DFT results

Calculations on the (110) facet of cubic ScTiIrNi (F4̄3m) (film 6.6 angstroms in thickness) with GGA-PBEsol yield a density of states within about 0.2 eV of the Fermi level of 0.869 states/eV per atom.
Calculations on an arsenic-on-germanium substitution (next to 1 Ge and 3 Sn) in trigonal Sn₅Ge₇ (P3) (1-in-21 replacement) with r²SCAN (remark: doubtful) yield a substitution energy of 0.08 eV.
With HSE, we obtain for an antimony-on-tellurium substitution (site 4 of 4) in triclinic HgZn₃Te₄ (P1) (1-in-16 replacement) a calculated widest gap near the Fermi level of 1.356 eV and a calculated gap between filled and empty levels of 0.000 eV.
With LDA, we obtain for a mercury-on-aluminum substitution (site 2 of 2) in tetragonal GaAl₃N₄ (P4̄m2) (1-in-24 replacement) (remark: doubtful: it includes the strain energy of another functional's geometry) a substitution energy of 7.12 eV.